{"compound": "a Ga vacancy with added 3 H near the interface of Si3N4 on the polar faces of Al0.25Ga0.75N", "system": "3.2 Å into the Al0.25Ga0.75N from interface 1, the metal face, (0001), of Al0.25Ga0.75N against Si3N4", "method": "r²SCAN", "remark": "one site in one model; this method missed its lab check", "length of the N-H bond, charge 0 [Å]": 1.027, "harmonic wavenumber of the N-H stretching vibration for charge state 0 [cm⁻¹]": 3337, "anharmonic ν̃(N–H) stretch, charge state 0 [cm⁻¹]": 3172, "harmonic ω(N-D) at charge state 0 [cm⁻¹]": 2438, "ν_anh(N-D), charge 0 [cm⁻¹]": 2350}